First-principles data

DFT (r2SCAN) run on hexagonal ZnTe (11-20) in P6_422, hexagonal, 11.4 Å slab finished: surface energy γ = 0.39 J/m^2 [experiment: ZnTe (F-43m): surface energy = 0.56 J/m² ((110) face, fracture energy, fracture experiments)]
r2SCAN+D3(BJ) run on orthorhombic ordered In0.25Ga0.75Se in Pmm2, orthorhombic, P dopant on a Se site (site 2 of 4), site fraction 1/16 finished: a-axis lattice constant = 3.827 Å, b-axis lattice constant = 16.08 Å, c = 6.658 Å, mean dopant–neighbour distance over the 3 closest atoms = 2.376 Å, change in cell volume per atom = -1.102 %
hybrid DFT (HSE06) run on orthorhombic ordered K0.5Li0.5CuBr2 in I222, orthorhombic, Mg dopant on a Li site, site fraction 1/4 (remark: doubtful: it includes the strain energy of another functional's geometry) finished: ΔE_sub = 2.49 eV
optPBE-vdW run on RhCo2 in P4/nmm, (100) surface, 5.2 Å film finished: calculated band gap Eg = 0.00 eV
DFT (LDA) run on rhombohedral Sc2SiTe (10-10) in R-3m, rhombohedral, 5.7 Å slab finished: work function Φ = 3.61 eV
r2SCAN+rVV10 run on rhombohedral NiSrGe2 in R-3m, rhombohedral, neutral Sr-site vacancy, pure-element reservoirs, 32-atom supercell finished: ΔEf = 3.17 eV
DFT-PBEsol run on RhPt2Bi4 in C2/m, (001) surface, 18.2 Å film finished: work function Φ = 4.28 eV
SCAN+rVV10 run on cubic SnCuPd2 in Fm-3m, cubic finished: D(E) averaged from about 0.4 eV below to about 0.4 eV above EF = 0.395 states/eV per atom
rVV10 run on tetragonal PbIn2F4 in I4/mmm, tetragonal, two-dimensional crystal, 2-layer slab finished: calculated band gap Eg = 1.71 eV
DFT-PBEsol run on orthorhombic Pt3Sb2 in Ibam, orthorhombic finished: D(E) averaged from about 0.2 eV below to about 0.2 eV above EF = 0.307 states/eV per atom
r2SCAN+rVV10 run on trigonal VInMgCl6 (11-20) in P312, trigonal, 12.6 Å slab finished: ionization energy = 6.25 eV
OFR2 run on Sc3Ni2Ga in P4/mmm (remark: doubtful: it includes the strain energy of another functional's geometry) finished: heat of formation = -0.54 eV atom⁻¹